DFT results

DFT-r2SCAN predicts that cubic CrN4Ti2 in Fd-3m has an atomic volume of 10.4 Å³ per atom.

DFT-r2SCAN predicts that trigonal Co2IrSn in P3m1 has an atomic volume of 15.2 Å³ per atom.

DFT-r2SCAN gives PtCd4 in R-3m (no spin) an atomic volume of 23.6 Å³ per atom.

r2SCAN+U predicts that monoclinic FeO2Zn in Cm has an atomic volume of 12.1 Å³ per atom.

DFT-r2SCAN gives SrMn2SiAs in I4mm an atomic volume of 20.0 Å³ per atom.

DFT-r2SCAN predicts that tetragonal CoFe2Ga5 in P4/mmm has an atomic volume of 13.3 Å³ per atom.

DFT-r2SCAN predicts that monoclinic MgSi5 in P21/m has an atomic volume of 19.8 Å³ per atom.

DFT-r2SCAN gives Na2Si in P3121 an atomic volume of 31.1 Å³ per atom.

DFT-r2SCAN predicts that orthorhombic FRhSe3Sr2 in Pnma has an atomic volume of 22.6 Å³ per atom.

DFT-r2SCAN gives Ba2O(O2) in C2/m an atomic volume of 18.6 Å³ per atom.

r2SCAN+U predicts that tetragonal Ni2O6W in P42/mnm has an atomic volume of 10.1 Å³ per atom.

r2SCAN+U predicts that orthorhombic O6TiVZr in Pca21 has an atomic volume of 10.5 Å³ per atom.

DFT-r2SCAN predicts that orthorhombic Ga3N5Sc2 in Pmn21 has an atomic volume of 11.8 Å³ per atom.

DFT-r2SCAN predicts that monoclinic CrNiSi2 in P21 has an atomic volume of 11.6 Å³ per atom.

r2SCAN+rVV10 gives rhombohedral Bi5Sn3Tb in R3m an atomic volume of 33.6 Å³ per atom.

DFT-r2SCAN gives tetragonal SiZr6 in P4/nbm an atomic volume of 21.8 Å³ per atom.